Simulation summary

According to r2SCAN+U, monoclinic MoPrO₄ (No. 15) has a heat of formation of -2.82 eV per atom.
According to r2SCAN meta-GGA, orthorhombic ordered Cu₂Te₀.₅Se₂.₅ (No. 59) has a heat of formation of -0.07 eV per atom.
According to r2SCAN meta-GGA, Ba4Zn3Al (Pmm2) has a heat of formation of -0.20 eV per atom.
At the HSE06 hybrid DFT level, orthorhombic SmNdS₃ (No. 62) shows a heat of formation of -2.33 eV per atom.
At the r2SCAN+rVV10 level, tetragonal Sn₃LiSe₄ (No. 139) shows a heat of formation of -0.63 eV per atom.
At the r2SCAN meta-GGA level, tetragonal GaLa₃N (No. 140) (no spin) shows a heat of formation of -0.96 eV per atom.
According to r2SCAN+U, triclinic Y₁₆Mo₁₅O₄₈As (No. 2) has a heat of formation of -2.92 eV per atom.
According to r2SCAN meta-GGA, orthorhombic Al₆Fe₅Mn (No. 65) (no spin) has a heat of formation of -0.03 eV per atom.
According to r2SCAN+U, SrV4O8 (C2/m) has a heat of formation of -2.61 eV per atom.
At the r2SCAN meta-GGA level, rhombohedral BiBaO₃ (No. 148) shows a heat of formation of -1.99 eV per atom.
According to r2SCAN meta-GGA, BaAg12 (I4/mmm) has a heat of formation of -0.06 eV per atom.
At the HSEsol level, Ag32Zr8Se31S (Cm) shows a heat of formation of -0.60 eV per atom.
According to optB86b-vdW, triclinic In₂SiS₃ (No. 2) has a heat of formation of -0.53 eV per atom.
At the r2SCAN meta-GGA level, trigonal In₃Y₉O₂ (No. 164) shows a heat of formation of -1.21 eV per atom.
According to r2SCAN meta-GGA, cubic Be₂RhNi (No. 225) has a heat of formation of -0.60 eV per atom.
At the HSE06 hybrid DFT level, PtSnO4 (Cmmm) shows a heat of formation of -1.07 eV per atom.